orthorhombic RhSr2O5 (space group No. 62) | r2SCAN | enthalpy of formation -1.9 eV per atom
tetragonal BiPt4Pd4 (space group No. 139) | r2SCAN | spectral width of the indefinite-permittivity range 0.00 eV | interband ε2 averaged over 800–2500 nm 63
LiRhTiO4 (space group Imma) | r2SCAN | me* 2.60 m₀
Zr4GeSi3 (space group Pm) | r2SCAN | optical absorption per unit volume of a small spherical particle in water between 400 and 700 nm 14 μm²/μm³ | optical absorption per unit volume of a small spherical particle in water between 700 and 1350 nm 5.0 μm²/μm³
tetragonal PtTi2ScN (space group No. 140) | r2SCAN | stiffness coefficient c11 329 GPa | stiffness coefficient c12 109 GPa | stiffness coefficient c13 129 GPa | stiffness coefficient c33 308 GPa | stiffness coefficient c44 96.7 GPa | stiffness coefficient c66 109 GPa
PrGa6 (space group P4/nbm) | r2SCAN | interband ε2 averaged over 800–2500 nm 40
tetragonal AlAg4 (space group No. 87) | r2SCAN | ⟨q_Bader⟩(Ag) -0.26 e | ⟨q_Bader⟩(Al) 1.02 e
orthorhombic GaMnSr2O5 (space group No. 69) | r2SCAN+U shifted to the HSE06 gap | long-wavelength refractive index 1.94 | high-frequency dielectric constant 3.77 | real refractive index (589 nm) 1.99 | long-wavelength Δn 0.076 | optical anisotropy Δn (589 nm) 0.101 | Abbe number Vd 22
cubic PaCoBa2O6 (space group No. 225) | HSE06 | calculated bandgap 4.4 eV
ScZrNiSi2 (space group C2/m) | r2SCAN | G-modulus 86.6 GPa | Young modulus 217 GPa | Poisson's ratio σ 0.25 | density 5.22 g/cm3 | K 144 GPa | universal anisotropy index (5G_V/GR + KV/KR − 6) 0.11
orthorhombic Zr3SiC (space group No. 63) | r2SCAN | unscreened free-carrier plasma energy ħω_p 3.79 eV | minimum unscreened plasma energy over polarizations 2.95 eV | lowest bulk plasmon energy 17.85 eV | solar energy absorption of an opaque layer 50 % | luminous transmittance of a 10 nm thick film 29 % | spectral width of the indefinite-permittivity range 0.00 eV
monoclinic C2H8CaO6P2 (space group No. 15) | r2SCAN+rVV10 | calculated smallest direct gap 6.31 eV